{"formula": "amorphous HfO2 film with TiN(111) top and bottom electrodes and 5.2 × 10¹⁴ cm⁻² of extra oxygen", "case": "mean line of the regular N atoms inside the electrode in a stack", "xc": "PBEsol on r²SCAN geometries", "remark": "one small model of the interface; the stack has a lower, rebuilt form", "std. dev. over atoms of the initial-state N 1s BE shift [eV]": 0.02}